First-principles data

When BeZnS2 [Pmc21] is calculated with GGA-PBEsol (remark: without LO-TO splitting), the highest zone-center phonon is 582 cm⁻¹.
We ran HSE06 hybrid DFT on In$_{2}$SnS [R-3m] and found that its computed band gap is 0.00 eV.
When Rb3AuI2 [Immm] is calculated with SG4, the lowest optical phonon at the zone centre (negative if imaginary) is 29.92 cm⁻¹.
When ZrSi2C3 [Imm2] (-1.2% biaxial strain in the (100) plane) is calculated with r2SCAN-L, the volume is 11.9 Å³ per atom.
We ran Stillinger-Weber (force field) on Hg$_{3}$ZnSeTe$_{3}$ [Cm] and found that its volume is 30.8 Å³ per atom.
When CdBe$_{4}$S$_{2}$Se$_{3}$ [Imm2] (under uniaxial strain of -3% in the [010] direction) is calculated with HSE06 hybrid DFT, the computed smallest direct gap is 2.889 eV.
When MgZr$_{3}$Cu$_{2}$NiAl$_{2}$ [Amm2] is calculated with PET-OMat-S (machine-learned potential), the volume is 16.9 Å³ per atom.
When MgCdZn$_{3}$O$_{5}$ [R3m] is calculated with HISS+SOC, the computed band gap is 2.80 eV.
We ran DFT-LDA on BaMgGe [P4/nmm] and found that its density of states within about 0.4 eV of the Fermi level is 0.191 states/eV per atom.
We ran HSE06 hybrid DFT on TiPdAu [I4mm] (remark: doubtful: it includes the strain energy of another functional's geometry) and found that its formation energy is -0.68 eV per atom.
We ran rSCAN on TaNb$_{2}$N$_{3}$ [R32] and found that its computed band gap is 0.00 eV.
We ran GGA-PBEsol on SrBe2P2 [P-3m1] and found that its lowest optical phonon at the zone centre (negative if imaginary) is 120.6 cm⁻¹.
When FrScTe$_{2}$ [P6$_{3}$/mmc] is calculated with r2SCAN meta-GGA (remark: without LO-TO splitting), the highest zone-center phonon is 240 cm⁻¹.
We ran MACE-MPA-0 (machine-learned potential) on K$_{2}$TiWN$_{4}$ [I-4] and found that its volume is 18.0 Å³ per atom.
When δ-Pd$_{2}$Al$_{3}$ [P-3m1] (under 4.5 GPa pressure) is calculated with MEAM (force field), the lowest optical phonon at the zone centre (negative if imaginary) is 98.17 cm⁻¹.
When B$_{3}$N$_{2}$P [I-4m2] is calculated with r2SCAN meta-GGA, the lattice constant a is 2.785 Å, the lattice constant c is 11.87 Å, the density is 3.299 g/cm³, the mean distance to the nearest neighbour is 1.676 Å, the shortest distance from P to its first shell of neighbours is 1.862 Å and the longest distance from P to its first shell of neighbours is 1.862 Å.
We ran PET-OMat-S (machine-learned potential) on Al$_{4}$RhNi [I422] and found that its volume is 15.3 Å³ per atom.
When SrNbO3 [R-3c] is calculated with TPSS, the formation energy is -2.90 eV per atom.
We ran GGA-PBEsol on CdB$_{2}$O$_{4}$ [Cccm] and found that its volume is 9.4 Å³ per atom.
We ran WC on CrC [Fm-3m] ((110)-plane biaxial strain: -1.6%) and found that its density of states within about 0.2 eV of the Fermi level is 1.035 states/eV per atom, its mean Fermi velocity is 2.528 10⁵ m/s, its spin polarisation near the Fermi level is 49.92 % and its largest spin moment on one atom is 1.270 μB.
When ScNiGe [P6$_{3}$mc] is calculated with r2SCAN meta-GGA, the density is 6.284 g/cm³, the mean distance to the nearest neighbour is 2.502 Å, the lattice constant a is 4.095 Å, the lattice constant c is 6.415 Å and the mean distance from the Ge site to its 10 nearest neighbours is 2.713 Å.
We ran r2SCAN meta-GGA on VGa [Cmcm] and found that its formation energy is -0.18 eV per atom.
When HgZn$_{2}$CdSSe$_{3}$ [Cm] is calculated with PET-OMat-S (machine-learned potential) (remark: without LO-TO splitting), the highest zone-center phonon is 254 cm⁻¹.
When Pd$_{2}$AgAl [P4/mmm] is calculated with r2SCAN meta-GGA, the formation energy is -0.63 eV per atom.